DFT results

* Sc<sub>9</sub>Bi<sub>3</sub>CN<sub>2</sub> in #164: PET-OMat-S (machine-learned potential) transverse elastic wave velocity in the polycrystal 2.717 km/s, elastic-constant Debye temperature T<sub>D</sub> 340.3 K
* (11-20)-oriented HfPo surface in #194, film thickness 7.4 Å: DFT (r2SCAN) surface energy γ 0.54 J/m^2
* Cu<sub>2</sub>HgSiS<sub>4</sub> in #31, Fe substituting for Cu (Fe<sub>Cu</sub>), 1 in every 8 substituted: hybrid DFT (HSE06) theoretical widest band gap in the vicinity of the Fermi level 0.631 eV, theoretical electronic gap between occupied and empty levels 0.620 eV, total spin magnetic moment of the cell 3 Bohr magnetons, largest local magnetic moment (spin contribution) 2.745 Bohr magnetons
* GeSiS3 in P21/c: r2SCAN+rVV10 mean atomic volume 23.2 A^3/atom
* Ti<sub>2</sub>Ge in #139: DFT (r2SCAN) lattice parameter a 3.677 Å, unit-cell edge length c 14.34 Å
* ordered TaW<sub>0.5</sub>Mo<sub>0.5</sub>Se<sub>4</sub> in #1, Sb substituting for Se (Sb<sub>Se</sub>) (site 7 of 8), 1 in every 16 substituted: OFR2 (remark: doubtful: it includes the strain energy of another functional's geometry) substitution energy 2.11 eV
* Ca3VN3 in Cmcm, Cr substituting for V, 1 in 4: PET-OMat-S (machine-learned potential) substitution energy 0.89 eV
* ZrNi5Al4 in P4/mmm: DFT-PBEsol electronic DOS in a window of about ±0.4 eV centered on the Fermi energy 0.568 states/eV per atom